DFT results

compound & space group & method & result \\
\hline
Co₂USi₂ & I4/mmm, No. 139 & DFT-r2SCAN & electrons per atom (filled shells, U 6d) 3.0; band centre from the Fermi level (filled shells, U 6d) -3.26 eV; electrons per atom (filled shells, U 5f) 2.8; band centre from the Fermi level (filled shells, U 5f) -0.87 eV; electrons per atom (filled shells, Co 3d) 7.9; band centre from the Fermi level (filled shells, Co 3d) -2.19 eV \\
MnPt7Sb2 & I4/mmm & DFT-r2SCAN & electrons per atom (filled shells, Mn 3d) 5.5; band centre from the Fermi level (filled shells, Mn 3d) -2.91 eV; electrons per atom (filled shells, Pt 5d) 9.1; band centre from the Fermi level (filled shells, Pt 5d) -3.39 eV; electrons per atom (filled shells, Sb 5s) 1.6; band centre from the Fermi level (filled shells, Sb 5s) -10.51 eV \\
Pd₂LaSi & Pnma, No. 62 & DFT-r2SCAN & electrons per atom (filled shells, Si 3p) 2.9; band centre from the Fermi level (filled shells, Si 3p) -3.23 eV \\
ZnCu₃Ca₂As₄ & P4̄m2, No. 115 & DFT-r2SCAN & electrons per atom (filled shells, Cu 3d) 9.7; band centre from the Fermi level (filled shells, Cu 3d) -3.48 eV; electrons per atom (filled shells, Zn 3d) 10; band centre from the Fermi level (filled shells, Zn 3d) -8.17 eV; electrons per atom (filled shells, As 4s) 1.8; band centre from the Fermi level (filled shells, As 4s) -11.56 eV \\
Ba3Fe2GaO9 & P-3m1 & r2SCAN+U & electrons per atom (filled shells, Ba 5p) 5.9; band centre from the Fermi level (filled shells, Ba 5p) -9.72 eV; electrons per atom (filled shells, Fe 3d) 5.7; band centre from the Fermi level (filled shells, Fe 3d) -5.64 eV; electrons per atom (filled shells, Ga 4s) 0.5; band centre from the Fermi level (filled shells, Ga 4s) -6.24 eV \\
zeolite Li-A(BW) (LiAlSiO₄·H₂O) & - & DFT-r2SCAN & electrons per atom (filled shells, Al 3p) 0.7; band centre from the valence band top (filled shells, Al 3p) -3.40 eV; electrons per atom (filled shells, H 1s) 0.4; band centre from the valence band top (filled shells, H 1s) -6.68 eV; electrons per atom (filled shells, Si 3p) 0.9; band centre from the valence band top (filled shells, Si 3p) -3.89 eV \\
Rh₄LaGe₆ & I4̄2m, No. 121 & DFT-r2SCAN & electrons per atom (filled shells, Ge 4s) 1.4; band centre from the Fermi level (filled shells, Ge 4s) -9.16 eV; electrons per atom (filled shells, Ge 4p) 2.5; band centre from the Fermi level (filled shells, Ge 4p) -3.72 eV \\
CuRb₃S₂ & R3̄c, No. 167 & r2SCAN+rVV10 & electrons per atom (filled shells, Rb 4p) 6.0; band centre from the valence band top (filled shells, Rb 4p) -10.99 eV; electrons per atom (filled shells, Cu 3d) 9.7; band centre from the valence band top (filled shells, Cu 3d) -1.41 eV; electrons per atom (filled shells, S 3p) 5.3; band centre from the valence band top (filled shells, S 3p) -1.51 eV \\
Co₃Ge & P6₃/mmc, No. 194 & DFT-r2SCAN & electrons per atom (filled shells, Co 3d) 7.8; band centre from the Fermi level (filled shells, Co 3d) -2.50 eV; electrons per atom (filled shells, Ge 4s) 1.5; band centre from the Fermi level (filled shells, Ge 4s) -10.16 eV; electrons per atom (filled shells, Ge 4p) 3.2; band centre from the Fermi level (filled shells, Ge 4p) -4.93 eV \\
BaRh2As2 & C2/c & DFT-r2SCAN & electrons per atom (filled shells, As 4p) 3.7; band centre from the Fermi level (filled shells, As 4p) -4.02 eV \\
Rb2AuAsS4 & P21/m & r2SCAN+rVV10 & electrons per atom (filled shells, Rb 4p) 6.0; band centre from the valence band top (filled shells, Rb 4p) -10.26 eV; electrons per atom (filled shells, Au 5d) 9.6; band centre from the valence band top (filled shells, Au 5d) -3.10 eV; electrons per atom (filled shells, As 4s) 1.4; band centre from the valence band top (filled shells, As 4s) -13.10 eV \\
Na₈GeP₄ & Fd3̄m, No. 227 & DFT-r2SCAN & electrons per atom (filled shells, Ge 4s) 1.3; band centre from the valence band top (filled shells, Ge 4s) -9.06 eV; electrons per atom (filled shells, Ge 4p) 2.6; electrons per atom (filled shells, P 3p) 4.5; band centre from the valence band top (filled shells, P 3p) -1.17 eV \\
Ga₃ZnCu₄Sr₂ & P4̄m2, No. 115 & DFT-r2SCAN & electrons per atom (filled shells, Ga 4p) 2.9; band centre from the Fermi level (filled shells, Ga 4p) -2.30 eV \\
KSrBi & Pnma & r2SCAN+rVV10 & electrons per atom (filled shells, K 3p) 6.0; band centre from the valence band top (filled shells, K 3p) -14.44 eV; electrons per atom (filled shells, Bi 6s) 1.8; band centre from the valence band top (filled shells, Bi 6s) -9.16 eV; electrons per atom (filled shells, Bi 6p) 4.9; band centre from the valence band top (filled shells, Bi 6p) -0.55 eV \\
Sn₄Cu₂NbHf & P4mm, No. 99 & DFT-r2SCAN & electrons per atom (filled shells, Hf 5d) 3.3; band centre from the Fermi level (filled shells, Hf 5d) -2.35 eV; electrons per atom (filled shells, Nb 4d) 4.5; band centre from the Fermi level (filled shells, Nb 4d) -2.16 eV; electrons per atom (filled shells, Cu 3d) 9.7; band centre from the Fermi level (filled shells, Cu 3d) -3.39 eV \\
RbPrTe4 & P4/nbm & r2SCAN+rVV10 & electrons per atom (filled shells, Rb 4p) 6.0; band centre from the valence band top (filled shells, Rb 4p) -11.77 eV; electrons per atom (filled shells, Pr 5d) 2.0; electrons per atom (filled shells, Te 5s) 1.8; band centre from the valence band top (filled shells, Te 5s) -11.27 eV; electrons per atom (filled shells, Te 5p) 4.4 \\
C₁₂OBr₁₀ & P1̄, No. 2 & r2SCAN+rVV10 & electrons per atom (filled shells, C 2p) 2.5; band centre from the valence band top (filled shells, C 2p) -5.42 eV; electrons per atom (filled shells, O 2p) 4.2; band centre from the valence band top (filled shells, O 2p) -5.49 eV; electrons per atom (filled shells, Br 4p) 4.9; band centre from the valence band top (filled shells, Br 4p) -2.60 eV \\
FrTaF6 & R-3 & DFT-r2SCAN & electrons per atom (filled shells, Ta 5d) 2.0; band centre from the valence band top (filled shells, Ta 5d) -2.64 eV; electrons per atom (filled shells, F 2p) 5.5; band centre from the valence band top (filled shells, F 2p) -1.13 eV \\
Ti₆AgS₁₂ & C2/m, No. 12 & DFT-r2SCAN & electrons per atom (filled shells, Ag 4d) 9.7; band centre from the Fermi level (filled shells, Ag 4d) -4.23 eV; electrons per atom (filled shells, Ti 3d) 2.6; electrons per atom (filled shells, S 3p) 4.6; band centre from the Fermi level (filled shells, S 3p) -3.53 eV \\
P₄ON₆ & Pnnm, No. 58 & DFT-r2SCAN & electrons per atom (filled shells, P 3p) 1.4; band centre from the valence band top (filled shells, P 3p) -6.91 eV; electrons per atom (filled shells, O 2p) 4.7; band centre from the valence band top (filled shells, O 2p) -4.90 eV; electrons per atom (filled shells, N 2p) 4.3; band centre from the valence band top (filled shells, N 2p) -3.58 eV \\
GaNb₁₄Ta & P4/mmm, No. 123 & DFT-r2SCAN & electrons per atom (filled shells, Ta 5d) 3.9; band centre from the Fermi level (filled shells, Ta 5d) -1.76 eV; electrons per atom (filled shells, Nb 4d) 4.2; band centre from the Fermi level (filled shells, Nb 4d) -1.74 eV; electrons per atom (filled shells, Ga 4s) 1.1; band centre from the Fermi level (filled shells, Ga 4s) -7.07 eV \\
Ag₂GeO₃ & Cmc2₁, No. 36 & DFT-r2SCAN & electrons per atom (filled shells, O 2p) 5.0; band centre from the valence band top (filled shells, O 2p) -3.70 eV \\
In₉Pt₄Mg₁₁ & Cmmm, No. 65 & DFT-r2SCAN & electrons per atom (filled shells, Pt 5d) 9.4; band centre from the Fermi level (filled shells, Pt 5d) -3.40 eV; electrons per atom (filled shells, In 5s) 1.5; band centre from the Fermi level (filled shells, In 5s) -5.63 eV; electrons per atom (filled shells, In 5p) 2.8; band centre from the Fermi level (filled shells, In 5p) -3.09 eV \\
Zn₅Y₆Ge & Cmmm, No. 65 & DFT-r2SCAN & electrons per atom (filled shells, Y 4d) 2.4; band centre from the Fermi level (filled shells, Y 4d) -1.83 eV; electrons per atom (filled shells, Zn 3d) 9.9; band centre from the Fermi level (filled shells, Zn 3d) -7.23 eV; electrons per atom (filled shells, Ge 4s) 1.4; band centre from the Fermi level (filled shells, Ge 4s) -8.63 eV \\